Compound, Symmetry, Case, Method, Electron affinity χ [eV]
B1 Cu1 Se2, Pna2₁, "(010)-oriented surface, 3.7 Å film", DFT-r2SCAN, 3.76